First-principles data

Task: estimate the derived from AMSET without the carriers' screening of phonons (r2SCAN's bands fitted to HSE06's, with spin-orbit coupling), and from the phonons' Boltzmann equation (r2SCAN) result for YNbNi2Sn2 in R3m.
Answer: peak p-type ZT at 600 K with the lattice thermal conductivity scaled from 300 K 0.509

Q: What does the Boltzmann equation for a metal (r2SCAN, scaled by Ziman's formula, with PBEsol's spin-orbit correction) give for Ti2ReTc in Fm-3m?
A: The electron-phonon resistivity at 77 K in the Ziman approximation is 0.94 uOhm cm.